K2ZrGe2O7 (space group C2/c), holes; r²SCAN + spin-orbit coupling; thermoelectric power (TEP) at 600 K with doping of 1e+18 per cubic centimetre 797 μV K⁻¹; thermoelectric power (TEP) at 600 K with doping of 1e+19 per cubic centimetre 599 μV K⁻¹; thermoelectric power (TEP) at 600 K with doping of 1e+20 per cubic centimetre 401 μV K⁻¹; thermoelectric power (TEP) at 600 K with doping of 1e+21 per cubic centimetre 209 μV K⁻¹
CaSeF6 (space group R-3), electrons; r²SCAN + spin-orbit coupling; thermoelectric power (TEP) at 600 K with doping of 1e+18 per cubic centimetre -797 μV K⁻¹; thermoelectric power (TEP) at 600 K with doping of 1e+19 per cubic centimetre -599 μV K⁻¹; thermoelectric power (TEP) at 600 K with doping of 1e+20 per cubic centimetre -401 μV K⁻¹; thermoelectric power (TEP) at 600 K with doping of 1e+21 per cubic centimetre -205 μV K⁻¹